First-principles data

interstitial O near the interface of SiO2 on the polar faces of 4H-SiC, 0.4 Å into the amorphous SiO2 from interface 2, the C face, (000-1), of 4H-SiC against SiO2, bonded to 1 C + 1 Si at charge +1, bonded to 3 Si at charge -2 by r²SCAN (remark: one site in one model; one charge is only metastable; the same calculation in HSE06 missed its lab check) -> (+1/0) charge transition level above the VBM of 4H-SiC -1.33 eV, (0/-1) charge transition level above the VBM of 4H-SiC 3.12 eV, (0/-2) charge transition level above the VBM of 4H-SiC 2.75 eV
a Si vacancy near the interface of Al2O3 on 4H-SiC(0001), 0.8 Å into the 4H-SiC from interface 1, the Si face, (0001), of 4H-SiC against Al2O3, at a site bonded to 3 C + 1 O by HSE06 (remark: one site in one model; a metastable level; the defect moves or rebonds away from this site; includes a wider rearrangement of the stack; a broken-symmetry spin state; this method missed its lab check) -> (0/-1) charge transition level above the VBM of 4H-SiC 1.58 eV, E_CBM − ε(0/-1) in 4H-SiC 1.55 eV, trap energy ET − EV for the 0/-1 transition, with respect to the a-Al2O3 valence band 3.18 eV, conduction band minimum of amorphous Al2O3 minus the (0/-1) charge transition level 2.26 eV